| compound | symmetry | case | theory | remark | result |
|---|---|---|---|---|---|
| tetragonal Pt4Si (100) surface | P4/nmm, tetragonal | film thickness 7.9 Å | r2SCAN | - | surface energy σ 1.82 J m-2 |
| Hf3Zr2S6Se4 | P3m1 | Sc substituting for Zr (next to 6 S), 1 in 6 | DD-RSH-CAM | - | calculated energy gap between occupied and unoccupied states 0.000 eV |
| InCdGaF6 | P312 | neutral F interstitial, 27-atom cell | HSE06 | - | calculated energy gap between occupied and unoccupied states 1.615 eV; net μ_spin per cell 1 μ_B; largest local magnetic moment (spin contribution) 0.234 μ_B |
| tetragonal FeAuZn (100) surface | P4/nmm, tetragonal | film thickness 11.8 Å | PBEsol | - | WF 4.36 eV |
| hexagonal Hf10In3Sb3 | P-62m, hexagonal | substitutional Sn on the In site, 1/6 substitution | LDA | - | density of states N(E) averaged over approximately E_F ± 0.4 eV 0.673 states/eV per atom |
| MgOsO4 | - | (010) film, about 13 Å thick ({110} on the underlying tetragonal axes) | r2SCAN | - | WF 5.91 eV |
| monoclinic Ta2CrSe6 | C2/m, monoclinic | - | LDA | doubtful: it includes the strain energy of another functional's geometry | formation energy per atom -0.63 eV/atom |
| tetragonal Cs2MoOCl5 (100) surface | I4mm, tetragonal | film thickness 3.6 Å | HSE06 | - | calculated E_g 2.90 eV |
| triclinic Mg4Zn4Te3Se5 | P1, triclinic | - | PET-OMat-S+D3(BJ) (machine-learned potential) | - | formation energy per atom -0.79 eV/atom |
| triclinic Ag3SbF12 | P-1, triclinic | neutral vacancy on the F sublattice (site 2 of 6), 32 atoms per supercell | r2SCAN | - | largest local magnetic moment (spin contribution) 0.636 μ_B |
| monoclinic Sr6Si2SO | C2/m, monoclinic | - | vdW-DF | doubtful: the cell and its end members may not have kept one structure | mixing enthalpy with respect to Imma Sr3SiO and Imma Sr3SiS 25.78 meV per atom |
| orthorhombic lead diselenide | Pnnm, orthorhombic | neutral Pb self-interstitial, 24 atoms per supercell | PBEsol | - | largest displacement of a host atom 1.573 Å |
| monoclinic Nb2WS6 | C2/m, monoclinic | 2D slab, 1-layer slab | r²SCAN+rVV10+SOC | - | calculated E_g 0.00 eV |
| trigonal In3AlAs4 (11-20) surface | P3m1, trigonal | film thickness 4.2 Å | optPBE-vdW | doubtful: it includes the strain energy of another functional's geometry | surface energy σ 0.48 J m-2 |
| tetragonal AgCd2GaO4 (100) surface | I-42m, tetragonal | film thickness 7.7 Å | HSE06 | - | calculated E_g 1.71 eV |
| triclinic Pd4Au2Ag | P1, triclinic | - | MGGAC | - | density of states N(E) averaged over approximately E_F ± 0.4 eV 0.927 states/eV per atom |
| rhombohedral MgLaPd2 (11-20) surface | R-3m, rhombohedral | film thickness 9.0 Å | HSE06 | - | density of states N(E) averaged over approximately E_F ± 0.2 eV 0.486 states/eV per atom |
| V4ZnC2S | P-6m2 | neutral Zn-on-C antisite, 32-atom cell, from the pure elements | MACE-MPA-0 (machine-learned potential) | - | ΔE_f 4.07 eV |
| trigonal MgScNi | P31m, trigonal | substitutional Cu on the Ni site (9-fold site), 1/9 substitution | SevenNet-0 (machine-learned potential) | doubtful: it relaxed to a cell whose proportions differ from the given one's by over 8% | ΔE_sub 0.14 eV |
| L10 TaIr (110) surface | - | film thickness 4.0 Å | mBEEF | - | WF 4.50 eV |
| rhombohedral Ti3Ru4Zn | R-3m, rhombohedral | - | PET-MAD-S 1.6 (machine-learned potential) | - | bulk modulus 179 GPa |
| Ti3MoCo2Si3 | Amm2 | - | PBEsol | - | bulk modulus 198 GPa |
| triclinic Rb2AgTaS4 | P-1, triclinic | substitutional P on the S site, 1/16 substitution | HSE06 | - | calculated widest gap in the density of states around E_F 1.867 eV; calculated energy gap between occupied and unoccupied states 1.361 eV; net μ_spin per cell 1 μ_B; largest local magnetic moment (spin contribution) 0.414 μ_B |
| orthorhombic Ti3VN4 | Cmmm, orthorhombic | substitutional Mo on the vanadium site, 1/4 substitution | vdW-DF2 | - | density of states N(E) averaged over approximately E_F ± 0.4 eV 0.508 states/eV per atom |